compound & symmetry & functional & result \\
\hline
CuAu-ordered GaAlAs$_2$ & - & r²SCAN & donor level depth E$_C$ − E$_D$ (hydrogenic model) 17.3 meV; orbit radius of a donor electron in the hydrogenic model 35.2 Å; static dielectric constant for point-charge screening 11.7 \\
chalcopyrite magnesium germanium arsenide & - & r2SCAN+rVV10 & donor level depth E$_C$ − E$_D$ (hydrogenic model) 10.6 meV; orbit radius of a donor electron in the hydrogenic model 56.7 Å; static dielectric constant for point-charge screening 12.0 \\
Mg$_4$Te$_3$Se & Pmn2$_1$, No. 31 & r2SCAN+rVV10 & donor level depth E$_C$ − E$_D$ (hydrogenic model) 58.7 meV; orbit radius of a donor electron in the hydrogenic model 17.1 Å; static dielectric constant for point-charge screening 7.2 \\
Cd5SeS4 & Cmc21 & r2SCAN+rVV10 & donor level depth E$_C$ − E$_D$ (hydrogenic model) 26.4 meV; orbit radius of a donor electron in the hydrogenic model 30.4 Å; static dielectric constant for point-charge screening 8.9 \\
Cu$_2$SiSe$_3$ & Cc, No. 9 & r²SCAN & donor level depth E$_C$ − E$_D$ (hydrogenic model) 12.0 meV; orbit radius of a donor electron in the hydrogenic model 49.1 Å; static dielectric constant for point-charge screening 12.2 \\
lithium thiogallate (LiGaS$_2$) & Pna2$_1$, No. 33 & r²SCAN & donor level depth E$_C$ − E$_D$ (hydrogenic model) 121.3 meV; orbit radius of a donor electron in the hydrogenic model 8.3 Å; static dielectric constant for point-charge screening 7.3 \\
olivine-type Mg$_2$SiSe$_4$ & - & r²SCAN & donor level depth E$_C$ − E$_D$ (hydrogenic model) 81.6 meV; orbit radius of a donor electron in the hydrogenic model 8.7 Å; static dielectric constant for point-charge screening 10.1 \\
PbMgGa$_2$N$_4$ & I$\bar{4}$2m, No. 121 & r²SCAN & donor level depth E$_C$ − E$_D$ (hydrogenic model) 12.2 meV; orbit radius of a donor electron in the hydrogenic model 48.0 Å; static dielectric constant for point-charge screening 12.3 \\
InAl2P3 & Cc & r2SCAN+rVV10 & donor level depth E$_C$ − E$_D$ (hydrogenic model) 49.1 meV; orbit radius of a donor electron in the hydrogenic model 13.8 Å; static dielectric constant for point-charge screening 10.4 \\
LiNbO3-type zinc metastannate & R3c, No. 161 & r²SCAN & donor level depth E$_C$ − E$_D$ (hydrogenic model) 15.9 meV; orbit radius of a donor electron in the hydrogenic model 29.7 Å; static dielectric constant for point-charge screening 15.2 \\
AgMgInSe$_3$ & Cm, No. 8 & r2SCAN+rVV10 & donor level depth E$_C$ − E$_D$ (hydrogenic model) 23.2 meV; orbit radius of a donor electron in the hydrogenic model 34.3 Å; static dielectric constant for point-charge screening 9.0 \\
Mg$_3$SeS$_2$ & Cc, No. 9 & r²SCAN & donor level depth E$_C$ − E$_D$ (hydrogenic model) 95.9 meV; orbit radius of a donor electron in the hydrogenic model 11.7 Å; static dielectric constant for point-charge screening 6.4 \\
Ca$_3$As$_4$ & Fdd2, No. 43 & r2SCAN+rVV10 & donor level depth E$_C$ − E$_D$ (hydrogenic model) 13.7 meV; orbit radius of a donor electron in the hydrogenic model 28.4 Å; static dielectric constant for point-charge screening 18.1 \\
ZnAlAsSe & R3m, No. 160 & r²SCAN & donor level depth E$_C$ − E$_D$ (hydrogenic model) 20.7 meV; orbit radius of a donor electron in the hydrogenic model 34.9 Å; static dielectric constant for point-charge screening 10.0 \\
CdZn$_3$Se$_4$ & I$\bar{4}$2m, No. 121 & r2SCAN+rVV10 & donor level depth E$_C$ − E$_D$ (hydrogenic model) 18.2 meV; orbit radius of a donor electron in the hydrogenic model 41.2 Å; static dielectric constant for point-charge screening 9.6 \\
TiSn$_2$O$_4$ & P4$_2$/mbc, No. 135 & PBEsol & donor level depth E$_C$ − E$_D$ (hydrogenic model) 12.8 meV; orbit radius of a donor electron in the hydrogenic model 11.8 Å; acceptor ionisation energy in the hydrogen-like model 6.2 meV; a$_B$* of a hydrogen-like acceptor 23.4 Å; static dielectric constant for point-charge screening 50.6 \\